## lanthanum hexaboride (LaB₆) [Pm3̄m], constrained to the SrB₆ lattice
DFT-PBEsol results
density of states within about 0.2 eV of the Fermi level: 0.133 states/eV per atom

## PbSiCSn [R3m], under +0.75% shear between [11̄00] and [0001]
rVV10 results
density of states within about 0.2 eV of the Fermi level: 0.388 states/eV per atom
mean Fermi velocity: 7.664 10⁵ m/s
energy relative to the unstrained cell: -0.005 meV/atom
shear stress: -0.015 GPa

## common salt (NaCl)
LAK results
calculated band gap: 6.24 eV
experiment: band gap 8.5 eV (NaCl type)

## GaAl₂As₃ [P3m1], -1% equibiaxial strain in (112̄0)
GFN1-xTB (tight binding) results
energy relative to the unstrained cell: 1.633 meV/atom
mean in-plane stress, positive in tension: -1.175 GPa